Computed values

Y<sub>2</sub>HfNiCu<sub>2</sub>Al<sub>3</sub> [Amm2, orthorhombic] | r2SCAN | density of states at the Fermi level 0.67 per eV per atom